Formula, Symmetry, System, Method, Result
W3IrC2, P-6m2, -, r²SCAN, "rms Fermi velocity 5.56 10⁵ m/s; plasma frequency ωp along a 4.80 eV; plasma frequency for light polarized along b 4.80 eV; ħω_p,c 1.94 eV"
YAc3Be4O10, P1, (112) slab, r²SCAN, surface energy σ 1.25 J/m^2
hexagonal Sb2Te, -, (01-12) slab, r2SCAN+rVV10, surface energy σ 0.46 J/m^2
GeSi8C9, Imm2, -, r²SCAN, magnetization M 0.00 μB/atom